Simulation summary

Q: What does PBEsol on r2SCAN+rVV10 geometries give for a vacancy of Li at the 180° domain wall on (11-20) in R3c LiTaO3 (Y domain wall, defect in charge state -1 at fractional (0.25, 0.25, 0.25) of the non-polar rhombohedral parent cell, 81 Å² of wall area per defect) (remark: not checked against measurements)?
A: The barrier for the same area of wall without the defect is 0.105 eV.